Computed values

* ScZrAu6 (space group Pmm2): r2SCAN meta-GGA resistivity × MFP, worst axis 21.6 ×10⁻¹⁶ Ω m²
* YAuIn (space group P-62m): r2SCAN meta-GGA resistivity × MFP, worst axis 76.5 ×10⁻¹⁶ Ω m²
* Ta10Ga6N (space group P-31m): r2SCAN meta-GGA resistivity × MFP, worst axis 52.4 ×10⁻¹⁶ Ω m²
* Ru2AuZn9 (space group P4/mmm): r2SCAN meta-GGA resistivity × MFP, worst axis 21.2 ×10⁻¹⁶ Ω m²